DFT results

With rev-vdW-DF2, we obtain for the reaction Ru(PhEt)(chd)* + O* → Ru(PhEt)* + cyclo[CH(O)CH2CH2CHCHCH]* on Ru(0001) precovered with 7.5 O per nm² (1.59 nm² cell, PhEt: ethylbenzene, chd: 1,3-cyclohexadiene) (remark: this method missed its lab check on clean surfaces' barriers; only an estimate, as no saddle converged) an activation barrier with respect to the separately adsorbed reactants of 2.27 eV.